With DFT (r2SCAN), we obtain for an O atom (bonded to 1 Ga and 2 Zn; 3.24 Å from the defect) at interstitial H (charge +1; as a hydroxyl; nearest metals In at 2.5 Å, Ga at 2.6 Å, Ga at 2.7 Å, Zn at 2.7 Å and In at 3.0 Å) in InGaZnO4 in the amorphous phase (remark: not checked against measurements; a learned potential made the glass; without the cell's charged background, about 0.2 eV higher per unit of positive charge; with the core hole its sign may differ) an O 1s binding energy shift without final-state effects, relative to the O average in the defect-free film of -0.10 eV and a ΔEB(O 1s, initial state) with respect to the same site in the defect-free cell of 0.08 eV.